First-principles data

compound; symmetry; system; functional; ¹⁹⁷Au Mössbauer quadrupole splitting ΔEQ [mm/s]
Ba2La2Cu5Au; P-3m1; element: Au; DFT-r2SCAN; 2.88